Calculated properties

Crystal & Space group & Method & Result \\
\hline
Ca$_{4}$Ni$_{2}$Ga$_{3}$ & C2/m & r2SCAN & ΔH$_{f}$ -0.39 eV atom⁻¹ \\
CoH10As4O16 & P-1 & r²SCAN+U+rVV10 & V$_{zz}$ at the Co nucleus -9.61 ×10²¹ V/m²; asymmetry parameter of the electric field gradient at Co 0.90; magnitude of C$_{Q}$(Co) 97.6 MHz; position of the highest-frequency peak in the cobalt NQR spectrum 19.1 MHz \\